Within transition-state theory on HSE06-D3(BJ)//r2SCAN+rVV10, the reaction O-H* + HfCp(NMe2)3 → O-Hf(C5H5)(NMe2)2* + HNMe2 (HfCp(NMe2)3 = (cyclopentadienyl)tris(dimethylamido)hafnium) at a full inhibitor layer of 1,2,4-triazole (bound by triazole + OH* → C2H2N3* + H2O; 3.4 per nm²), less one molecule per cell, on amorphous SiO2 with 4.1 OH per nm² (1.45 nm² cell, gas at 10 Pa) (remark: not checked against measurements; from a constrained structure, not a true saddle; one patch of a glass that a learned potential made; the slab has a lower form; with estimated vibrations) is found to have an Arrhenius activation energy at 250 °C, relative to the adsorbed state of 0.63 eV, a common logarithm of the forward reaction rate coefficient (per second, from the adsorbed state) at 250 °C of 4.1, a common logarithm of the rate coefficient for the reverse process (per second) at 250 °C of 1.1 and a log10 of the reaction probability per impingement at T = 250 °C of -6.6.
Within transition-state theory on optB88-vdW//r2SCAN+rVV10, the reaction MoOCl4 → MoCl4* + O* at a full inhibitor layer of butanethiol (bound by BuSH → C4H9S* + ½ H2; 5.9 per nm²) on bare Mo(110) (1.54 nm² cell, gas at 10 Pa) (remark: not checked against measurements; each molecule is taken to wait as the bound ion; from a constrained structure, not a true saddle; the adsorbed precursor is ionized, so this holds only at about one per cell; the inhibitors move aside, over an unknown barrier; the top may be a constrained point on the way into the layer; with estimated vibrations) is found to have an Arrhenius activation energy at 400 °C, relative to the adsorbed state of 1.52 eV, a common logarithm of the forward reaction rate coefficient (per second, from the adsorbed state) at 400 °C of 0.8 and a log10 of the site-normalized forward reaction rate in s⁻¹ at 400 °C, treating the reaction as irreversible of 0.5.
Within transition-state theory on optB88-vdW//r2SCAN+rVV10, the reaction [C4H9S]* + HfI4 → I* + [C4H9S]HfI3 at a full inhibitor layer of butanethiol (bound by BuSH → C4H9S* + ½ H2; 5.7 per nm²) on bare Ru(0001) (1.57 nm² cell, gas at 10 Pa) (remark: not checked against measurements; a higher saddle may lie on the way; an inhibitor lifts off the surface, over an unknown barrier; from a constrained structure, not a true saddle; includes a rearrangement of the surface; the top may be a constrained point on the way into the layer; with estimated vibrations) is found to have an Arrhenius activation energy at 250 °C, relative to the adsorbed state of 2.72 eV, a common logarithm of the forward reaction rate coefficient (per second, from the adsorbed state) at 250 °C of -13.8, a common logarithm of the rate coefficient for the reverse process (per second) at 250 °C of -13.1 and a log10 of the reaction probability per impingement at T = 250 °C of -26.8.
The reaction O-H* + AlMe3 → O-AlMe2* + CH4 (AlMe3 = trimethylaluminium) at a full inhibitor layer of acetic acid (bound by AcOH + OH* → C2H3O2* + H2O; 5.4 per nm²), less one molecule per cell, on amorphous Al₂O₃ with 7.2×10¹⁴ OH/cm² (1.11 nm² periodic slab, gas held at 10 Pa) was studied in transition-state theory on r2SCAN+rVV10 (remark: not checked against measurements; an unconfirmed saddle; one patch of a glass that a learned potential made; the reference layer relaxed to a lower form; the slab has a lower form; with estimated vibrations), where its Arrhenius activation energy at 250 °C, relative to the adsorbed state equals 1.15 eV, its log10 of the first-order pre-exponential factor for reaction of the adsorbed species in s⁻¹ at 250 °C equals 13.1, its common logarithm of the forward reaction rate coefficient (per second, from the adsorbed state) at 250 °C equals 2.0, its common logarithm of the rate coefficient for the reverse process (per second) at 250 °C equals -6.4 and its log10 of the reaction probability per impingement at T = 250 °C equals -3.1.
The reaction Hf(MeCp)2Me(OMe) → C14H19HfO* + H* (by C-H scission; Hf(MeCp)2Me(OMe) = methoxo(methyl)bis(methylcyclopentadienyl)hafnium) at a full inhibitor layer of butanal (bound by butanal → C4H7O* + ½ H2; 4.0 per nm²) on clean tungsten (110) surface (1.48 nm² periodic slab, gas held at 10 Pa) was studied in transition-state theory on rev-vdW-DF2//r2SCAN+rVV10 (remark: not checked against measurements; with estimated vibrations), where its Arrhenius activation energy at 250 °C, relative to the adsorbed state equals 1.71 eV, its common logarithm of the forward reaction rate coefficient (per second, from the adsorbed state) at 250 °C equals -5.8 and its log10 of the reaction probability per impingement at T = 250 °C equals -19.7.
The reaction RuCp2 → C10H9Ru* + H* (by C-H scission, on the surface's metal atoms; RuCp2 = bis(cyclopentadienyl)ruthenium) at a full inhibitor layer of butanethiol (bound by BuSH → C4H9S* + ½ H2; 5.6 per nm²) on bare TiN(100) slab (1.78 nm² periodic slab, gas held at 10 Pa) was studied in transition-state theory on rev-vdW-DF2//r2SCAN+rVV10 (remark: not checked against measurements; from a constrained structure, not a true saddle; the inhibitors move aside, over an unknown barrier; the reference layer relaxed to a lower form; with estimated vibrations), where its Arrhenius activation energy at 250 °C, relative to the adsorbed state equals 5.91 eV, its common logarithm of the forward reaction rate coefficient (per second, from the adsorbed state) at 250 °C equals -44.2 and its log10 of the reaction probability per impingement at T = 250 °C equals -57.8.
Within transition-state theory on r2SCAN+rVV10, the reaction Mo(MeCp)(CO)2(NO) → Mo(MeCp)(CO)(NO)* + CO* (Mo(MeCp)(CO)2(NO) = dicarbonyl(methylcyclopentadienyl)(nitrosyl)molybdenum) on clean copper (111) surface (0.88 nm² periodic slab, gas held at 10 Pa) (remark: this method missed its lab check on sticking probabilities; a lower path may exist; the saddle may be that of another motion; with estimated vibrations) is found to have an Arrhenius activation energy at 250 °C, relative to the adsorbed state of 0.72 eV, a log10 of the first-order pre-exponential factor for reaction of the adsorbed species in s⁻¹ at 250 °C of 13.3, a common logarithm of the forward reaction rate coefficient (per second, from the adsorbed state) at 250 °C of 6.3, a common logarithm of the rate coefficient for the reverse process (per second) at 250 °C of 1.0 and a log10 of the site-normalized forward reaction rate in s⁻¹ at 250 °C, treating the reaction as irreversible of 3.7.
The reaction EtOH → OEt* + H* (by O-H scission, opening one of the surface's Si-N bonds; EtOH = ethanol) on amorphous Si3N4 with 4.3 NH2 and 4.3 NH per nm² (1.16 nm² cell, gas at 10 Pa) was studied in transition-state theory on rev-vdW-DF2//r2SCAN+rVV10 (remark: this method missed its lab check on sticking probabilities; its edge-sharing tetrahedra may be unusually reactive; one patch of a glass that a learned potential made; the slab has a lower form), where its Arrhenius activation energy at 250 °C, relative to the adsorbed state equals 1.19 eV, its common logarithm of the forward reaction rate coefficient (per second, from the adsorbed state) at 250 °C equals 0.3, its common logarithm of the rate coefficient for the reverse process (per second) at 250 °C equals -0.4 and its log10 of the site-normalized forward reaction rate in s⁻¹ at 250 °C, treating the reaction as irreversible equals -4.9.
The reaction [C4H9O3P]H* + Hf(NEtMe)4 → [C4H9O3P]Hf(NEtMe)3* + HNEtMe (Hf(NEtMe)4 = tetrakis(ethylmethylamido)hafnium) at a full inhibitor layer of butylphosphonic acid (bound by BuPO3H2 + OH* → PC4H10O3* + H2O; 3.3 per nm²), less one molecule per cell, on amorphous HfO2 with 6.7 OH per nm² (1.19 nm² cell, gas at 10 Pa) was studied in transition-state theory on ωB97M-V//r2SCAN+rVV10 (remark: not checked against measurements; an unconfirmed saddle; one patch of a glass that a learned potential made; with estimated vibrations), where its Arrhenius activation energy at 250 °C, relative to the adsorbed state equals 0.69 eV, its common logarithm of the forward reaction rate coefficient (per second, from the adsorbed state) at 250 °C equals 4.4 and its log10 of the reaction probability per impingement at T = 250 °C equals -2.3.